First-principles data

second intermediate in the aqueous cleavage of the Si-N bond of Si(NH2)2F-NHSiH3 (a cluster model of silicon nitride) by acid hydrolysis with H3O⁺, 1 further explicit water, etchant at 1 mol/L, associative path; at this point: adduct by B3LYP-D4/C-PCM -> interatomic distance r(Si-N) for the bond to the departing group 1.716 Å, d(Si–O) of the new bond 1.642 Å, angle of the new bond relative to the bond to the leaving group 125 deg
solute Si(OH)₃-NHSi(CH₃)₃ in liquid H2O, before reaction begins at the bond denoted by the dash by B3LYP-D4/C-PCM -> interatomic distance r(Si-N) for the bond to the departing group 1.694 Å
third intermediate in the aqueous cleavage of the Si-N bond of Si(NH2)3-NHSiF3 (a cluster model of silicon nitride) by acid hydrolysis with H3O⁺, 3 further explicit waters, etchant at 1 mol/L, associative path; at this point: adduct by B3LYP-D4/C-PCM -> interatomic distance r(Si-N) for the bond to the departing group 1.801 Å
the second transition state in the aqueous cleavage of the Si-N bond of Si(NHSiH3)(NH2)2-NH2 (a cluster model of silicon nitride) by water, 3 further explicit waters, in pure water, associative path; at this point: H transfer by B3LYP-D4/C-PCM -> interatomic distance r(Si-N) for the bond to the departing group 1.833 Å, magnitude of the imaginary wavenumber 652 cm^-1
the second transition state in the aqueous cleavage of the Si-N bond of Si(NH2)2-NH in the ring Si(NH2)2NH(SiH2NH)2 (a cluster model of silicon nitride) by H3PO4, 3 further explicit waters, etchant at 1 mol/L, associative path; at this point: H transfer by B3LYP-D4/C-PCM -> interatomic distance r(Si-N) for the bond to the departing group 1.810 Å, magnitude of the imaginary wavenumber 700 cm^-1
saddle point of the gas-phase C₆H₅NH₂ + SiH(NH₂)₃ → H₂ + Si(NH₂)₃(NHC₆H₅) reaction, singlet path; second reactant: a molecular model of a hydride on nitride; surface modeled: silicon nitride by ωB97X-D3(BJ) -> distance between the Si and N atoms of the bond being made 1.90 Å, Mayer's bond order for the nascent silicon-nitrogen bond 0.64
the second intermediate in the aqueous cleavage of the Si-N bond of SiF3-N(SiH3)2 (a cluster model of silicon nitride) by HCl, 3 further explicit waters, etchant at 1 mol/L, its parts already together, associative path; at this point: adduct by B3LYP-D4/C-PCM -> interatomic distance r(Si-N) for the bond to the departing group 1.731 Å, d(Si–O) of the new bond 1.693 Å, angle of the new bond relative to the bond to the leaving group 122 deg
fourth transition state in the aqueous cleavage of the Si-N bond of Si(NHSiH3)(NH2)2-NHSiH3 (a cluster model of silicon nitride) by acid hydrolysis with H3O⁺, 3 further explicit waters, etchant at 1 mol/L, associative path; at this point: H transfer by B3LYP-D4/C-PCM -> interatomic distance r(Si-N) for the bond to the departing group 1.815 Å, magnitude of the imaginary wavenumber 731 cm^-1
fifth intermediate in the aqueous cleavage of the Si-N bond of Si(OSiH3)2(NH2)-NHSiH3 (a cluster model of silicon oxynitride) by F⁻, 3 further explicit waters, etchant at 1 mol/L, associative path; at this point: adduct by B3LYP-D4/C-PCM -> interatomic distance r(Si-N) for the bond to the departing group 2.058 Å, d(Si–F) of the new bond 1.743 Å, angle of the new bond relative to the bond to the leaving group 82 deg
transition state of the second step of aqueous silicon–nitrogen bond cleavage by H₃PO₄ in the silicon nitride model compound Si(OH)₃–NHSi(OH)₃, 3 further explicit waters, etchant at 1 mol/L, associative path; at this point: Si-N breaks by B3LYP-D4/C-PCM -> interatomic distance r(Si-N) for the bond to the departing group 2.286 Å, magnitude of the imaginary wavenumber 102 cm^-1
the product complex of the gas-phase silylation Ru(Me-amd)2(CO)2 + Si2H6 → Ru(Me-amd)(SiH3)(CO)2 + SiH3N(C(CH3)(NCH3))(CH3), singlet; Me-amd: N,N'-dimethylacetamidinate by ωB97X-D3(BJ) -> r(Si–N) for the bond made in the reaction 1.77 Å, MBO(Si–N) for the bond formed during the reaction 1.05
second transition state in the aqueous cleavage of the Si-N bond of Si(OH)3-NHSiH3 (a cluster model of silicon nitride) by F⁻, 3 further explicit waters, etchant at 1 mol/L, associative path; at this point: H transfer by B3LYP-D4/C-PCM -> interatomic distance r(Si-N) for the bond to the departing group 1.908 Å, magnitude of the imaginary wavenumber 1026 cm^-1
fourth transition state in the aqueous cleavage of the Si-N bond of Si(NH2)3-NHBH2 (a cluster model of SiBN) by acid hydrolysis with H3O⁺, 3 further explicit waters, etchant at 1 mol/L, associative path; at this point: Si-N breaks and 3 H transfers by B3LYP-D4/C-PCM -> interatomic distance r(Si-N) for the bond to the departing group 2.113 Å, magnitude of the imaginary wavenumber 758 cm^-1
the second transition state in the aqueous cleavage of the Si-N bond of Si(NH2)3-NHSi(CH3)3 (a cluster model of SiCN) by H3PO4, 3 further explicit waters, etchant at 1 mol/L, associative path; at this point: 2 H transfers by B3LYP-D4/C-PCM -> interatomic distance r(Si-N) for the bond to the departing group 1.774 Å, magnitude of the imaginary wavenumber 641 cm^-1
second TS in the Si-N bond-breaking reaction of the SiBN model cluster Si(NH₂)₃-NHBH₂ with OH⁻(aq), 3 further explicit waters, etchant at 1 mol/L, associative path; at this point: Si-N breaks and H transfer by B3LYP-D4/C-PCM -> interatomic distance r(Si-N) for the bond to the departing group 2.584 Å, magnitude of the imaginary wavenumber 161 cm^-1
fifth transition state in the aqueous cleavage of the Si-N bond of Si(OSiH3)(NH2)2-NHSiH3 (a cluster model of silicon oxynitride) by HF, 3 further explicit waters, etchant at 1 mol/L, associative path; at this point: Si-N breaks by B3LYP-D4/C-PCM -> interatomic distance r(Si-N) for the bond to the departing group 2.861 Å, magnitude of the imaginary wavenumber 39 cm^-1